Simulation summary

When BF3 [P41212] is calculated with r2SCAN+D4, the ρ is 2.15 g/cm3 and the signed distance to the hull of all other phases (positive above) is -552 meV atom⁻¹. Experimentally, BF3 (phase not stated) has a density of 1.87 g/cm³ (143 K, solid, relative density).

We ran DD-RSH-CAM with spin-orbit coupling on TlB2F7 [P31] and found that its calculated Eg is 9.70 eV.

We ran r2SCAN on Sr2TaNbO6 [P4/mcc] (remark: the magnetic order is undecided) and found that its magnetization M is 0.01 μB/atom.

When Li2SrSiO4 [I-42m] is calculated with TASK, the TASK-calculated energy separation between the lowest direct gap and the fundamental gap is 0.43 eV.